Calculated properties

r²SCAN run on amorphous ternary oxide containing gallium and zinc in a mole ratio of 5 to 1, Ga atom (bonded to 5 O; 3.85 Å from the defect) at an O vacancy (charge +2; the missing O was bonded to 3 Ga; nearest metals Ga at 2.3 Å, Ga at 2.3 Å, Ga at 2.9 Å, Ga at 3.0 Å and Zn at 3.3 Å) (remark: not checked against measurements; a learned potential made the glass; includes a lasting rearrangement of the glass; without the cell's charged background, about 0.2 eV higher per unit of positive charge; with the core hole its sign may differ) finished: initial-state Ga 1s binding-energy shift (relative to its element's mean in the defect-free film) = 0.04 eV, initial-state Ga 1s binding-energy shift (relative to the same atom without the defect) = -0.02 eV
r²SCAN run on non-crystalline In–Ga–Zn oxide with [In]:[Ga]:[Zn] = 3:2:1, Ga atom (bonded to 4 O; 2.99 Å from the defect) at interstitial H (charge -1; as H on metal; nearest metals Zn at 1.7 Å, In at 2.0 Å, Ga at 3.0 Å, In at 3.3 Å and Zn at 3.4 Å) (remark: not checked against measurements; a learned potential made the glass; usually not the lowest form at this charge; includes a lasting rearrangement of the glass; without the cell's charged background, about 0.2 eV higher per unit of positive charge; with the core hole its sign may differ) finished: initial-state Ga 1s binding-energy shift (relative to its element's mean in the defect-free film) = 0.33 eV, initial-state Ga 1s binding-energy shift (relative to the same atom without the defect) = -0.01 eV
r²SCAN run on amorphous ternary oxide containing indium and gallium in a mole ratio of 1 to 1, Ga atom (bonded to 4 O; to 5 O without the defect; 2.41 Å from the defect) at an O vacancy (charge 0; the missing O was bonded to 3 In and 1 Ga; nearest metals In at 1.6 Å, In at 2.0 Å, Ga at 2.4 Å, In at 2.4 Å and In at 3.7 Å) (remark: not checked against measurements; a learned potential made the glass; with the core hole its sign may differ) finished: initial-state Ga 1s binding-energy shift (relative to its element's mean in the defect-free film) = 0.25 eV, initial-state Ga 1s binding-energy shift (relative to the same atom without the defect) = 0.20 eV
r²SCAN run on amorphous In-Ga-Zn oxide (In:Ga:Zn = 1:4:1), Ga atom (bonded to 5 O; to 4 O without the defect; 3.15 Å from the defect) at an O vacancy holding one H (charge -1; as H on metal; the missing O was bonded to 1 In and 3 Ga; nearest metals Ga at 1.8 Å, Ga at 2.0 Å, In at 2.5 Å, Ga at 2.5 Å and Ga at 3.1 Å) (remark: not checked against measurements; a learned potential made the glass; metals trap two of the electrons, and in HSE06 such forms are almost never as stable as charge +1; without the cell's charged background, about 0.2 eV higher per unit of positive charge; with the core hole its sign may differ) finished: initial-state Ga 1s binding-energy shift (relative to its element's mean in the defect-free film) = -0.27 eV, initial-state Ga 1s binding-energy shift (relative to the same atom without the defect) = -0.15 eV
r²SCAN run on amorphous In-Ga-Zn oxide (In:Ga:Zn = 2:3:1), Ga atom (bonded to 4 O; to 5 O without the defect; 3.54 Å from the defect) at interstitial H (charge -1; as a hydroxyl; nearest metals Ga at 2.4 Å, Ga at 2.5 Å, In at 2.6 Å, Ga at 2.7 Å and In at 2.9 Å) (remark: not checked against measurements; a learned potential made the glass; it may ionize in a larger cell; metals trap two of the electrons, and in HSE06 such forms are almost never as stable as charge +1; without the cell's charged background, about 0.2 eV higher per unit of positive charge; with the core hole its sign may differ) finished: initial-state Ga 1s binding-energy shift (relative to its element's mean in the defect-free film) = 0.21 eV, initial-state Ga 1s binding-energy shift (relative to the same atom without the defect) = 0.11 eV
r²SCAN run on amorphous ternary oxide containing indium and gallium in a mole ratio of 1 to 2, Ga atom (bonded to 4 O; 3.50 Å from the defect) at an O vacancy holding one H (charge +1; as H on metal; the missing O was bonded to 2 In and 1 Ga; nearest metals Ga at 1.9 Å, In at 2.7 Å, Ga at 3.0 Å, Ga at 3.2 Å and In at 3.2 Å) (remark: not checked against measurements; a learned potential made the glass; without the cell's charged background, about 0.2 eV higher per unit of positive charge; with the core hole its sign may differ) finished: initial-state Ga 1s binding-energy shift (relative to its element's mean in the defect-free film) = 0.17 eV, initial-state Ga 1s binding-energy shift (relative to the same atom without the defect) = -0.07 eV
r²SCAN run on non-crystalline In–Ga–Zn oxide with [In]:[Ga]:[Zn] = 2:1:3, Ga atom (bonded to 4 O; 2.67 Å from the defect) at interstitial H (charge -1; as a hydroxyl; nearest metals Zn at 2.5 Å, Zn at 2.5 Å, In at 2.7 Å, Ga at 2.7 Å and Zn at 3.2 Å) (remark: not checked against measurements; a learned potential made the glass; it may ionize in a larger cell; metals trap two of the electrons, and in HSE06 such forms are almost never as stable as charge +1; without the cell's charged background, about 0.2 eV higher per unit of positive charge; with the core hole its sign may differ) finished: initial-state Ga 1s binding-energy shift (relative to its element's mean in the defect-free film) = 0.14 eV, initial-state Ga 1s binding-energy shift (relative to the same atom without the defect) = -0.02 eV
r²SCAN run on amorphous InGaZnO4 of low density (5.24 g/cm³), Ga atom (bonded to 4 O; 3.85 Å from the defect) at interstitial H (charge +1; as a hydroxyl; nearest metals Ga at 2.4 Å, In at 2.6 Å, Zn at 2.7 Å, Ga at 2.9 Å and Zn at 3.4 Å) (remark: not checked against measurements; a learned potential made the glass; without the cell's charged background, about 0.2 eV higher per unit of positive charge; with the core hole its sign may differ) finished: initial-state Ga 1s binding-energy shift (relative to its element's mean in the defect-free film) = 0.05 eV, initial-state Ga 1s binding-energy shift (relative to the same atom without the defect) = 0.01 eV
r²SCAN run on amorphous ternary oxide containing gallium and zinc in a mole ratio of 2 to 1, Ga atom (bonded to 4 O; 3.14 Å from the defect) at interstitial H (charge +1; as a hydroxyl; nearest metals Ga at 2.4 Å, Zn at 2.4 Å, Ga at 2.6 Å, Ga at 3.1 Å and Ga at 3.3 Å) (remark: not checked against measurements; a learned potential made the glass; without the cell's charged background, about 0.2 eV higher per unit of positive charge; with the core hole its sign may differ) finished: initial-state Ga 1s binding-energy shift (relative to its element's mean in the defect-free film) = 0.29 eV, initial-state Ga 1s binding-energy shift (relative to the same atom without the defect) = 0.13 eV
r²SCAN run on amorphous ternary oxide containing indium and gallium in a mole ratio of 1 to 5, Ga atom (bonded to 5 O; 3.47 Å from the defect) at an O vacancy holding one H (charge -1; as H on metal; the missing O was bonded to 1 In and 2 Ga; nearest metals Ga at 1.3 Å, Ga at 2.0 Å, In at 2.2 Å, Ga at 3.5 Å and Ga at 3.6 Å) (remark: not checked against measurements; a learned potential made the glass; metals trap two of the electrons, and in HSE06 such forms are almost never as stable as charge +1; without the cell's charged background, about 0.2 eV higher per unit of positive charge; with the core hole its sign may differ) finished: initial-state Ga 1s binding-energy shift (relative to its element's mean in the defect-free film) = -0.18 eV, initial-state Ga 1s binding-energy shift (relative to the same atom without the defect) = -0.14 eV
r²SCAN run on amorphous Ga2O3, Ga atom (bonded to 5 O; 3.99 Å from the defect) at an O vacancy (charge 0; the missing O was bonded to 3 Ga; nearest metals Ga at 1.6 Å, Ga at 1.8 Å, Ga at 2.1 Å, Ga at 3.1 Å and Ga at 3.3 Å) (remark: not checked against measurements; a learned potential made the glass; with the core hole its sign may differ) finished: initial-state Ga 1s binding-energy shift (relative to its element's mean in the defect-free film) = 0.23 eV, initial-state Ga 1s binding-energy shift (relative to the same atom without the defect) = -0.14 eV
r²SCAN run on amorphous ternary oxide containing gallium and zinc in a mole ratio of 1 to 2, Ga atom (neighbours O at 1.80, 1.86 and 1.89 Å; H at 1.61 Å; nearest metal Zn at 2.52 Å; 1.61 Å from the defect) at an O vacancy holding one H (charge +1; as H on metal; the missing O was bonded to 2 Ga and 1 Zn; nearest metals Ga at 2.1 Å, Zn at 2.3 Å, Ga at 2.4 Å, Ga at 3.0 Å and Zn at 3.2 Å) (remark: not checked against measurements; a learned potential made the glass; includes a lasting rearrangement of the glass; without the cell's charged background, about 0.2 eV higher per unit of positive charge; with the core hole its sign may differ) finished: initial-state Ga 1s binding-energy shift (relative to its element's mean in the defect-free film) = 0.29 eV, initial-state Ga 1s binding-energy shift (relative to the same atom without the defect) = 0.39 eV
r²SCAN run on amorphous In-Ga oxide (In:Ga = 2:1), Ga atom (neighbours O at 1.82, 1.85, 2.09 and 2.10 Å; H at 1.55 Å; nearest metal In at 3.20 Å; 1.55 Å from the defect) at an O vacancy holding one H (charge -1; as H on metal; the missing O was bonded to 1 In and 2 Ga; nearest metals Ga at 1.7 Å, Ga at 1.9 Å, In at 1.9 Å, In at 3.2 Å and In at 3.3 Å) (remark: not checked against measurements; a learned potential made the glass; it may ionize in a larger cell; metals trap two of the electrons, and in HSE06 such forms are almost never as stable as charge +1; without the cell's charged background, about 0.2 eV higher per unit of positive charge; with the core hole its sign may differ) finished: initial-state Ga 1s binding-energy shift (relative to its element's mean in the defect-free film) = -0.20 eV, initial-state Ga 1s binding-energy shift (relative to the same atom without the defect) = -0.33 eV